N12 gives zirconium at the tungsten position in MgWRh2 [P4/mmm] (1/8 substitution) a density of electronic states g(E) within roughly 0.4 eV on either side of the Fermi level of 0.598 states/eV per atom.

rVV10 gives Ti2MnTe6 [P-3m1] a density of electronic states g(E) within roughly 0.4 eV on either side of the Fermi level of 0.611 states/eV per atom, a spin polarization around the Fermi energy of -5.65 % and a largest local magnetic moment (spin contribution) of 2.998 μ_B.

LDA predicts that YCu6Ge2 [P4/mmm] has a density of electronic states g(E) within roughly 0.4 eV on either side of the Fermi level of 0.321 states/eV per atom.

LDA predicts that CaZnSi [P63/mmc] has a density of electronic states g(E) within roughly 0.4 eV on either side of the Fermi level of 0.227 states/eV per atom.

PBEsol predicts that a neutral vacancy on the niobium sublattice (site 2 of 2) in HfTa3Nb2N6 [P3m1] (cell size N_atoms = 48) has a density of electronic states g(E) within roughly 0.4 eV on either side of the Fermi level of 0.275 states/eV per atom.

PBEsol predicts that a neutral gallium-on-chromium antisite in CrRh6Ga [P4/mmm] (cell size N_atoms = 32) has a density of electronic states g(E) within roughly 0.4 eV on either side of the Fermi level of 0.957 states/eV per atom, a spin polarization around the Fermi energy of 3.17 %, a total spin moment ms of the cell of 0.661 μ_B and a largest local magnetic moment (spin contribution) of 0.659 μ_B.

LDA (VWN) gives Ti3Rh6Sn2Ge [Immm] a density of electronic states g(E) within roughly 0.4 eV on either side of the Fermi level of 0.561 states/eV per atom.

r2SCAN+SOC predicts that tantalum at the zirconium position in NaZr2AsTe2 [R-3m] (1/8 substitution) has a density of electronic states g(E) within roughly 0.4 eV on either side of the Fermi level of 0.280 states/eV per atom.

r2SCAN+D3(BJ) predicts that a neutral vacancy on the zinc sublattice (site 3 of 3) in MgAu6Zn5 [C2/m] (cell size N_atoms = 24) (remark: doubtful) has a density of electronic states g(E) within roughly 0.4 eV on either side of the Fermi level of 0.233 states/eV per atom.

r2SCAN+rVV10 gives Pt2Te3 [C2/m] a density of electronic states g(E) within roughly 0.4 eV on either side of the Fermi level of 0.309 states/eV per atom.

r2SCAN gives a neutral vacancy on the tungsten sublattice (site 2 of 2) in WIr2Co [Amm2] (cell size N_atoms = 32) a density of electronic states g(E) within roughly 0.4 eV on either side of the Fermi level of 0.639 states/eV per atom, a spin polarization around the Fermi energy of -13.01 % and a largest local magnetic moment (spin contribution) of 1.635 μ_B.

r2SCAN gives silicon at the gallium position in La3Ga [P63/mmc] (1/6 substitution) a density of electronic states g(E) within roughly 0.4 eV on either side of the Fermi level of 0.972 states/eV per atom.

TPSS predicts that iodine at the tellurium position in TaSiTe [P4/nmm] (1/8 substitution) has a density of electronic states g(E) within roughly 0.4 eV on either side of the Fermi level of 0.460 states/eV per atom.

EV93 predicts that Fe6GaSi [P4/mmm] has a density of electronic states g(E) within roughly 0.4 eV on either side of the Fermi level of 0.814 states/eV per atom, a spin polarization around the Fermi energy of -24.64 % and a largest local magnetic moment (spin contribution) of 2.539 μ_B.

r2SCAN+SOC gives Pb substituting for Bi in Sc4BiAs2 [P21/m] (1 in 4) a density of electronic states g(E) within roughly 0.4 eV on either side of the Fermi level of 0.585 states/eV per atom.

MS1 gives a neutral rhodium-on-cobalt antisite in Y2RhCoC [P4/mmm] (cell size N_atoms = 30) a density of electronic states g(E) within roughly 0.4 eV on either side of the Fermi level of 0.595 states/eV per atom.

EV93 predicts that Cu substituting for Ni in YbNiSb [F-43m] (1 in 8) (remark: 4f moments left out) has a density of electronic states g(E) within roughly 0.4 eV on either side of the Fermi level of 0.877 states/eV per atom, a total spin moment ms of the cell of 0.002 μ_B and a largest local magnetic moment (spin contribution) of 0.000 μ_B.

HSE06 gives Si substituting for C (next to 3 Ta and 3 V) in TaNbVC2 [R3m] (1 in 14) a density of electronic states g(E) within roughly 0.4 eV on either side of the Fermi level of 0.282 states/eV per atom.

PBEsol gives cadmium at the magnesium position (site 1 of 2) in Mg3HfAu4 [P4/mmm] (1/12 substitution) a density of electronic states g(E) within roughly 0.4 eV on either side of the Fermi level of 0.454 states/eV per atom.

rSCAN gives indium at the hafnium position in Hf2S [P63/mmc] (1/16 substitution) a density of electronic states g(E) within roughly 0.4 eV on either side of the Fermi level of 0.360 states/eV per atom.

r2SCAN gives a neutral Rh vacancy in RhPd3Ge4 [Pm] (32-atom cell) a density of electronic states g(E) within roughly 0.4 eV on either side of the Fermi level of 0.270 states/eV per atom.

HSE06 predicts that a neutral tantalum-on-titanium antisite (site 2 of 3) in Ti3Ta2NbRu6 [I4mm] (cell size N_atoms = 24) has a density of electronic states g(E) within roughly 0.4 eV on either side of the Fermi level of 0.792 states/eV per atom.

HSE06 predicts that a neutral vacancy on the cadmium sublattice in Cs2AuCdO [P-1] (cell size N_atoms = 30) has a density of electronic states g(E) within roughly 0.4 eV on either side of the Fermi level of 0.095 states/eV per atom.

HSE06 predicts that a neutral vacancy on the ruthenium sublattice (next to 8 Si) in ordered RuGe0.125Si0.875 [P4/mmm] (cell size N_atoms = 32) has a density of electronic states g(E) within roughly 0.4 eV on either side of the Fermi level of 0.203 states/eV per atom.